DFT results

monoclinic-phase HfO₂(010) capacitor with W(110) electrodes and 5.6 excess O atoms per nm², O vacancy (3.9 Å into the monoclinic HfO2(010) from the electrode's outer plane; nearest its centre are O at 2.0 Å, O at 2.2 Å and Hf at 2.2 Å) in a stack
functional: PBEsol on r2SCAN geometries
remark: atoms' shifts narrowly missed their lab check; one small model of the interface; includes a wider rearrangement of the stack
initial-state Hf 4f binding energy shift due to the defect, for a single atom 3.3 Å from the defect centre: -0.02 eV
initial-state Hf 4f binding energy shift due to the defect, for a single atom 3.5 Å from the defect centre: -0.23 eV
initial-state O 1s binding energy shift due to the defect, for a single atom 3.6 Å from the defect centre: 0.01 eV
initial-state Hf 4f binding energy shift due to the defect, for a single atom 3.7 Å from the defect centre: 0.01 eV